First-principles data

(101)-oriented Sn2MgO3 surface [Pnma] | r²SCAN | E_surf 0.5 J m⁻²
(10-1)-oriented perovskite BiSrO3 surface | r²SCAN | E_surf 0.7 J m⁻²
(010)-oriented ordered W0.5Mo0.5 surface [Cmmm] | GGA-PBEsol | E_surf 3.3 J m⁻²
CuSi2Sb3 [Cc], (13-3) surface | r²SCAN | E_surf 0.6 J m⁻²
(113)-oriented Sn4AlPt15 surface [P4/mmm] | r²SCAN | E_surf 1.6 J m⁻²
(100)-oriented half-Heusler BiCoZr surface, no spin | r²SCAN | E_surf 1.7 J m⁻²
ThMo2Ge2C [P4/mmm], (102) surface | r2SCAN+rVV10 | E_surf 1.9 J m⁻²
HfSn2 [P6222], (0001) surface | r²SCAN | E_surf 1.3 J m⁻²
(013)-oriented TcVHf surface [Imma] | r²SCAN | E_surf 2.8 J m⁻²
Ta3Al [Pm-3n], (221) surface | r²SCAN | E_surf 2.4 J m⁻²
wurtzite AlN [P63mc], (10-10) surface | r2SCAN+rVV10 | E_surf 2.6 J m⁻²
(103)-oriented cadmium silicon phosphide chalcopyrite surface | r²SCAN | E_surf 0.9 J m⁻²
(114)-oriented Sn2BeMgP4 surface [I-4] | r2SCAN+rVV10 (remark: may be polar) | E_surf 1.0 J m⁻²
Ti2NbC3 [Pnma], (102) surface | r²SCAN | E_surf 1.9 J m⁻²
(111)-oriented MoTa surface [Cmmm] | r2SCAN+rVV10 | E_surf 3.2 J m⁻²
(211)-oriented tetragonal barium titanate surface [P4mm] | r²SCAN | E_surf 1.0 J m⁻²
SrCaCrNbO6 [Pc], (11-1) surface | GGA-PBEsol | E_surf 1.3 J m⁻²
(11-21)-oriented Ga4Ni2Lu3 surface [P-6], no spin | r²SCAN | E_surf 1.4 J m⁻²
europium(II) hydride (EuH2) [Pnma], (201) slab | r²SCAN | E_surf 0.8 J m⁻²
(112)-oriented scheelite-type dysprosium niobate surface | r²SCAN | E_surf 1.2 J m⁻²
Li3LaPt2 [C2/m], (20-1) surface | r²SCAN | E_surf 0.7 J m⁻²
(110)-oriented Rh4NaAs12 surface [Im-3] | r2SCAN+rVV10 | E_surf 1.3 J m⁻²
(010)-oriented CuMg4Y surface [Cmmm] | r²SCAN | E_surf 0.9 J m⁻²
(111)-oriented Zn3Zr3N surface [Fd-3m] | r²SCAN | E_surf 1.8 J m⁻²
orthorhombic MgGeN2 [Pna21], (120) surface | GGA-PBEsol | E_surf 1.9 J m⁻²
L10 PdZn [P4/mmm], (101) surface | r²SCAN | E_surf 1.3 J m⁻²
(110)-oriented La2PbS4 surface [I-42d] | r2SCAN+rVV10 | E_surf 0.8 J m⁻²
(11-26)-oriented Mo2NbTi2 surface [R-3m] | r²SCAN | E_surf 2.6 J m⁻²
(001)-oriented Ag8Cd4Ge3NbTe12Se4 surface [Cm] | r2SCAN+rVV10 | E_surf 0.4 J m⁻²
Nb5Cu [P4/mmm], (001) surface | r²SCAN | E_surf 2.2 J m⁻²
(0001)-oriented AlTaHfC surface [P6_3mc] | r²SCAN | E_surf 2.3 J m⁻²
(10-2)-oriented IrMg2CuO6 surface [P2_1/c] | r²SCAN | E_surf 1.3 J m⁻²